DFT results

[r2SCAN+U] Ca7Mn3F20 in P2/m, no. 10: ΔHf = -3.8 eV/atom